Calculated properties

At the ωB97X-D3(BJ) level, gaseous PMe2(NEtMe) (name: (ethylmethylamino)dimethylphosphine) shows a charge on the P atom from Hirshfeld population analysis (HPA) of 0.14 e, a net charge on each methyl ligand from Hirshfeld population analysis of -0.04 e and a sum of Hirshfeld atomic charges over the ethylmethylamido ligand of -0.06 e.